First-principles data

| formula | system | functional | remark | vertical emission energy for radiative capture of an electron by the defect in charge state 0 [eV] | Franck-Condon photoionization energy for hole release from charge 0 [eV] |
|---|---|---|---|---|---|
| GaN | Be-for-Ga substitution adjacent to an Al-for-Ga substitution, total magnetic moment 1 μB for q = 0 and 0 μB for q = -1 | DD-r2SCAN | such values missed their lab check | 1.73 | 1.96 |